Simulation summary

[DFT (r2SCAN)] (103) MgMn2Se3 surface (Immm), outermost layer MgMn2Se3, subsurface MgMn2Se3, from the bulk band edges: EA = 3.1 eV
[DFT (r2SCAN)] (01-12) MgSn(BO3)2 surface (R-3), outermost layer half a plane of B2O2, subsurface 2 O, from the bulk band edges: EA = 3.9 eV
[hybrid DFT (HSE06)] (010) LiH2AsO4 surface (Pna2_1), outermost layer Li, subsurface 2 O, from the bulk band edges: EA = 2.6 eV
[DFT (r2SCAN)] (110) ZnGaON surface (Pmc2_1), outermost layer ZnGaON, subsurface ZnGaON, from the bulk band edges: EA = 4.5 eV
[hybrid DFT (HSE06)] (001) Eu(BH4)2 surface (Pbcn), outermost layer H, subsurface H, from the bulk band edges: EA = 2.2 eV
[r²SCAN+rVV10] MgCdGe2As4 (I-4), (110) surface, ending in As over MgGe, from the bulk band edges: EA = 4.3 eV
[hybrid DFT (HSE06)] (001) LiLa2HO3 surface (Immm), outermost layer O, subsurface La, from the bulk band edges: EA = 1.6 eV
[r²SCAN+rVV10] (114) CdZn3Se4 surface (P-4m2), outermost layer CdZn3Se4, subsurface CdZn3Se4, from the bulk band edges: EA = 4.4 eV
[r²SCAN+U] (210) TiGeVO6 surface (P4_2nm), outermost layer 3 O, subsurface TiGeV, from the bulk band edges: EA = 5.4 eV
[hybrid DFT (HSE06)] (10-11) CuHPO4 surface (R-3), outermost layer CuHO2, subsurface O and O, from the bulk band edges: EA = 4.6 eV
[DFT (r2SCAN)] (010) Bi3InMo2O12 surface (C2/c), outermost layer 4 O, subsurface 2 Mo, Bi, 4 O (out of 6 O), 2 O (out of 6 O), 2 Bi, In and 2 O, from the bulk band edges: EA = 5.4 eV
[hybrid DFT (HSE06)] (010) HgCdSe2 surface (Pmn2_1), outermost layer HgSe, subsurface HgSe, from the bulk band edges: EA = 5.3 eV
[hybrid DFT (HSE06)] (010) double perovskite Ca3TeO6 surface, outermost layer O, subsurface O and CaO, from the bulk band edges: EA = 2.1 eV
[hybrid DFT (HSE06)] AgCuCrF6 (C2/c), (11-1) surface, ending in half a plane of Ag over F and Cu, from the bulk band edges: EA = 3.4 eV
[DFT (r2SCAN)] La6IrO12 (R-3), (10-11) surface, ending in O over LaO, from the bulk band edges: EA = 3.9 eV
[hybrid DFT (HSE06)] Sr2AlGeP (P21/m), (10-1) surface, ending in Ge over Sr, from the bulk band edges: EA = 2.6 eV